First-principles data

When Hf2Zn2Sn [Cmmm] is calculated with DFT-r2SCAN, the permittivity at 633 nm (ε1) is -0.30 and the permittivity at 633 nm (ε2) is 24.

When La4IrAsS2 [P2/m] is calculated with r2SCAN+rVV10, the permittivity at 633 nm (ε1) is 10 and the permittivity at 633 nm (ε2) is 4.4.

We ran DFT-r2SCAN on PdS [P42/mmc] and found that its permittivity at 633 nm (ε1) is 18 and its permittivity at 633 nm (ε2) is 15.

We ran DFT-r2SCAN on Cu5AgAu2 [Pbam, no. 55] and found that its permittivity at 633 nm (ε1) is -10 and its permittivity at 633 nm (ε2) is 7.3.

We ran DFT-r2SCAN on Sr2BiSnO6 [P21/c] and found that its permittivity at 633 nm (ε1) is 5.2 and its permittivity at 633 nm (ε2) is 0.28.

When SrPd3Ag9 [C2/m, no. 12] is calculated with DFT-r2SCAN, the permittivity at 633 nm (ε1) is -7.9 and the permittivity at 633 nm (ε2) is 9.1.

When Sc2Pd6B [P4/mmm, no. 123] is calculated with DFT-r2SCAN, the permittivity at 633 nm (ε1) is 6.7 and the permittivity at 633 nm (ε2) is 33.

When Ge3AsTe4 [Imm2, no. 44] is calculated with r2SCAN+rVV10, the permittivity at 633 nm (ε1) is -25 and the permittivity at 633 nm (ε2) is 35.